DFT results

La5Al2Ge (I4/mcm)
functional: r2SCAN
log moment slope with log volume: 9.54
hydrostatic bulk modulus: 46.0 GPa

Zr2Mn3Ir (R-3m)
functional: r2SCAN
log moment slope with log volume: 1.43
hydrostatic bulk modulus: 127 GPa

Co3TaTi2 (P4/mmm)
functional: r2SCAN
log moment slope with log volume: 1.44
hydrostatic bulk modulus: 179 GPa

PdPt9V2 (P4/mmm)
functional: r2SCAN
log moment slope with log volume: 1.95
hydrostatic bulk modulus: 251 GPa

FeTe2Ti6 (P-62m)
functional: r2SCAN
log moment slope with log volume: 4.70
hydrostatic bulk modulus: 118 GPa

Gd7I12Ru (R-3)
functional: r2SCAN+rVV10
log moment slope with log volume: 0.02
hydrostatic bulk modulus: 23.4 GPa

Ag2NSr8 (C2/m)
functional: r2SCAN+rVV10
log moment slope with log volume: -0.31
hydrostatic bulk modulus: 18.5 GPa

BaNbNiAs2 (I-4m2)
functional: r2SCAN
log moment slope with log volume: 7.50
hydrostatic bulk modulus: 67.2 GPa

CoRhSnTi (F-43m)
functional: r2SCAN
log moment slope with log volume: 0.24
hydrostatic bulk modulus: 180 GPa

V5NiRh6 (Immm)
functional: r2SCAN
log moment slope with log volume: 5.55
hydrostatic bulk modulus: 239 GPa

Ba3Bi (P21/m)
functional: r2SCAN+rVV10
log moment slope with log volume: 0.07
hydrostatic bulk modulus: 14.1 GPa

HfIrNi4 (F-43m)
functional: r2SCAN
log moment slope with log volume: 1.58
hydrostatic bulk modulus: 235 GPa

CrTiV4 (P4/mmm)
functional: r2SCAN
log moment slope with log volume: 6.01
hydrostatic bulk modulus: 108 GPa

Co3Ga (Fm-3m)
functional: r2SCAN
log moment slope with log volume: 0.69
hydrostatic bulk modulus: 183 GPa

Au2PdTi2 (Cmcm)
functional: r2SCAN
log moment slope with log volume: 0.76
hydrostatic bulk modulus: 157 GPa

NbO6Sr2Zr (P4/mmm)
functional: r2SCAN
log moment slope with log volume: 1.21
hydrostatic bulk modulus: 175 GPa

Ti3CoPd2 (P4/mmm)
functional: r2SCAN
log moment slope with log volume: 1.95
hydrostatic bulk modulus: 152 GPa

BSn6Ti10 (P-31m)
functional: r2SCAN
log moment slope with log volume: 9.58
hydrostatic bulk modulus: 116 GPa

AsCuIrO6 (P-31c)
functional: r2SCAN
log moment slope with log volume: 0.00
hydrostatic bulk modulus: 139 GPa

AlGaMn2Rh4 (P4/mmm)
functional: r2SCAN
log moment slope with log volume: 0.42
hydrostatic bulk modulus: 198 GPa

La2Sc4Ge3O2 (I4/mmm)
functional: r2SCAN
log moment slope with log volume: 0.87
hydrostatic bulk modulus: 88.4 GPa

Mn2PdN (R-3m)
functional: r2SCAN
log moment slope with log volume: 0.56
hydrostatic bulk modulus: 139 GPa

CrGaO6Ti (P42nm)
functional: r2SCAN+U
log moment slope with log volume: 2.35
hydrostatic bulk modulus: 232 GPa

Rb5Hg3F12 (P-62m)
functional: r2SCAN
log moment slope with log volume: 0.08
hydrostatic bulk modulus: 33.4 GPa